DFT results

Crystal & System & Theory & Remark & Combined formation (lowest) and long-range migration energy, E_f + E_b, in the +1 charge state [eV] \\
\hline
interstitial H in amorphous InGaZnO4 (cooled at 270 K/ps) & 168-atom sample no. 5, Fermi level at the conduction band minimum, against ½H2 & HISS & a learned potential made the glass; the activation energy is too high, to judge by measurements; the highest saddle's energy is only estimated & 0.40 \\